Computed values

At the LDA level, N3Ta2Ti (P-6m2, no. 187) (external pressure of 4 GPa) shows a cell length a of 2.879 Å, a unit-cell parameter c of 8.313 Å, a theoretical density of 12.57 g cm⁻³ and a nearest-neighbor distance averaged over all atoms of 2.157 Å.